First-principles data

We ran r2SCAN on Y3ZnAl3Sn2 (space group P-62m) and found that its DOS at E_F with SOC is 0.40 per eV per atom. We ran r2SCAN on RbPuOsO6 (space group Imma) and found that its DOS at E_F with SOC is 0.20 per eV per atom. When ScTaPt6 (space group P4/mmm) is calculated with r2SCAN, the DOS at E_F with SOC is 0.09 per eV per atom and the SOC-corrected cohesive energy is 6.23 eV per atom. We ran r2SCAN on HfTi2Sn (space group P4/mmm) and found that its DOS at E_F with SOC is 0.94 per eV per atom. We ran r2SCAN+rVV10 on Bi3Te2Se2 (space group C2/m) and found that its DOS at E_F with SOC is 0.52 per eV per atom. We ran r2SCAN on Pt6AuZn (space group P4/mmm) and found that its DOS at E_F with SOC is 0.82 per eV per atom. We ran r2SCAN on ScIrAl2 (space group Cmcm) and found that its DOS at E_F with SOC is 0.54 per eV per atom and its SOC-corrected cohesive energy is 5.30 eV per atom. When LuIrGe (space group Pnma) is calculated with r2SCAN, the DOS at E_F with SOC is 0.27 per eV per atom.